| Formula | Space group | Theory | Mean Bader basin volume V_Bader of Ni [Å3] | Mean Bader basin volume V_Bader of Sn [Å3] | Mean Bader basin volume V_Bader of Ge [Å3] |
|---|---|---|---|---|---|
| Ge1 Ni6 Sn1 | No. 187 | DFT-r2SCAN | 11.1 | 14.3 | 13.3 |